DFT results

Calculations on a (001) film of RhNbO4 (about 13 Å thick (on the ordered crystal's own axes)) with r²SCAN yield a conduction band minimum below the vacuum level of 5.53 eV.
Calculations on the (100) facet of InGa2As2Sb [No. 119] (d_slab = 6.3 Å) with optPBE-vdW yield a conduction band minimum below the vacuum level of 4.71 eV.
With GGA-PBEsol, we obtain for the (010) facet of lanthanum scandium indium oxide La2ScInO6 [No. 14] (d_slab = 11.3 Å) a conduction band minimum below the vacuum level of 2.74 eV.
Calculations on a freestanding sheet of ZnPS3 [No. 148] (2-layer-thick film) with BEEF-vdW yield a conduction band minimum below the vacuum level of 4.39 eV.
With GAM, we obtain for the (010) facet of barium magnesium sulfide BaMg2S3 [No. 71] (d_slab = 7.7 Å) a conduction band minimum below the vacuum level of 2.68 eV.
Calculations on a sheet of InAlCl6 [C2] (4 layers) with r2SCAN+rVV10 yield a conduction band minimum below the vacuum level of 3.80 eV.
With GGA-PBEsol, we obtain for the (100) facet of Ag2AlBO4 [No. 82] (d_slab = 12.0 Å) a conduction band minimum below the vacuum level of 4.68 eV.
With r²SCAN, we obtain for the (100) facet of NaNpCO5 [No. 31] (d_slab = 4.9 Å) a conduction band minimum below the vacuum level of 2.48 eV.
With GGA-PBEsol, we obtain for the (010) facet of potassium thallium oxide KTlO [No. 12] (d_slab = 7.2 Å) a conduction band minimum below the vacuum level of 2.27 eV.
With LDA, we obtain for the (010) facet of calcium bismuth oxide CaBi2O4 [No. 43] (d_slab = 11.9 Å) a conduction band minimum below the vacuum level of 2.45 eV.
Calculations on the (100) facet of rubidium gallium iodide Rb4GaI5 [No. 79] (d_slab = 5.6 Å) with HSE yield a conduction band minimum below the vacuum level of 1.92 eV.
Calculations on the (11-20) surface of BaFeTeO6 [P312] (5.1 Å film) with HISS yield a conduction band minimum below the vacuum level of 4.91 eV.
Calculations on the (010) facet of Al3BNP3 [No. 8] (d_slab = 5.2 Å) with r2SCAN+D4 yield a conduction band minimum below the vacuum level of 4.91 eV.
With LDA, we obtain for the (110) facet of CsH2N [No. 11] (d_slab = 9.6 Å) a conduction band minimum below the vacuum level of 1.04 eV.
Calculations on a sheet of VTe2H [R3m] (3 layers) with LDA yield a conduction band minimum below the vacuum level of 4.44 eV.
With r²SCAN, we obtain for a freestanding sheet of yttrium indium iodide YInI6 [No. 5] (1 ML) a conduction band minimum below the vacuum level of 4.57 eV.
Calculations on the (010) surface of YNbO4 [P2/c] (5.4 Å film) with r²SCAN yield a conduction band minimum below the vacuum level of 2.89 eV.
With PBEsol+D3, we obtain for the (11-20) facet of Na5HCl4 [No. 166] (d_slab = 7.8 Å) a conduction band minimum below the vacuum level of 1.32 eV.
With LDA, we obtain for a sheet of In2ZrI6 [R-3] (3 layers) a conduction band minimum below the vacuum level of 4.31 eV.
With HSE, we obtain for Te substituting for S (site 1 of 3) in a sheet of Pt2S3Se (16.7% Te) (remark: doubtful) a conduction band minimum below the vacuum level of 3.97 eV.
With HSE12s, we obtain for the (10-10) facet of barium nickel fluoride Ba2NiF6 [No. 164] (d_slab = 9.9 Å) a conduction band minimum below the vacuum level of 0.75 eV.
Calculations on the (010) facet of europium hydride EuH2 [No. 62] (d_slab = 7.3 Å) with HSE yield a conduction band minimum below the vacuum level of 1.12 eV.
Calculations on the (010) facet of calcium silver antimonide CaAgSb [No. 62] (d_slab = 4.6 Å) with GGA-PBEsol yield a conduction band minimum below the vacuum level of 3.46 eV.
With HISS+SOC, we obtain for the (100) facet of lithium silver chloride LiAg3Cl4 [No. 121] (d_slab = 14.5 Å) a conduction band minimum below the vacuum level of 4.76 eV.